Li2RaGeSe4 (space group I-42m) / DFT-r2SCAN / lattice constant a 7.063 Å / lattice constant c 8.636 Å / density 4.844 g/cm³ / mean distance to the nearest neighbour 2.568 Å
LiIrSe2 (space group #164) / DFT-r2SCAN / lattice constant a 3.807 Å / lattice constant c 5.770 Å / density 8.187 g/cm³ / mean distance to the nearest neighbour 2.579 Å
FePTe (space group #14) / DFT-HSE06 / calculated band gap 1.9 eV
Sc3AuZn3Si2 (space group P-62m) / PET-MAD-S 1.6 (machine-learned potential) / bulk modulus 99 GPa